[r2SCAN] Ca2PCl (R-3m): magnetic moment = 0.00 Bohr magnetons per atom
[r2SCAN] CaBi (P63/mmc): volumetric mass density = 6.20 g/cm^3, cohesive energy per atom = 2.95 eV per atom, density of states at the Fermi level = 0.656 per eV per atom